We ran RPBE//PBE0-D3(BJ) on the gas-phase reaction (CH3)3CNH2 → CH3C(CH3)NH2 + CH3 and found that its Δ_rH(298 K) is 281.0 kJ mol⁻¹. We ran transition-state theory on r2SCAN+rVV10 on the etch step *Ru + *Cl → RuCl(g) (the Ru is an adatom, and takes Cl from the terrace) on Ru(0001) bearing 1.0 terrace Cl per nm² (1.01 nm² supercell) (remark: not checked against measurements; a structure isn't fully relaxed; the products lie above the transition state) and found that its decimal logarithm of the rate constant for surmounting the barrier (s⁻¹) at T = 25 °C is 5.1, its decimal logarithm of the rate constant for surmounting the barrier (s⁻¹) at T = 250 °C is 8.6 and its decimal logarithm of the rate constant for surmounting the barrier (s⁻¹) at T = 600 °C is 10.4. When SiGe etching by aqueous HF2⁻ plus NH4⁺ (cluster GeH2(SiH3)-SiH3, Ge-Si bond broken) (direct mechanism with no adduct intermediate, 3 additional explicit waters, preformed etchant complex at 1 mol/L) is calculated with ωB97M-V/C-PCM//B3LYP-D4 (remark: this method missed its lab check), the ΔG_RC relative to isolated reactants (T = 25 °C) is 37.1 kJ mol⁻¹, the free-energy barrier from the separated reactants for Ge–F bond formation and Ge–Si bond cleavage with hydrogen transfer at 25 °C is 171.2 kJ mol⁻¹ and the Gibbs free energy of the product complex relative to the separated reactants at 25 °C is 28.8 kJ mol⁻¹. When the reaction MoCp(CO)2(NO)(g) + 1/4 CH3CH(CH3)OH(g) → Mo(s) + 1/4 CH3C(CH3)O(g) + 11/8 CH2CHCCH(g) + 3/2 CO2(g) + 1/2 N2(g) is calculated with ωB97M-V with measured sublimation enthalpies (remark: this method missed its lab check), the ΔH_298K for the reaction is -0.20 eV.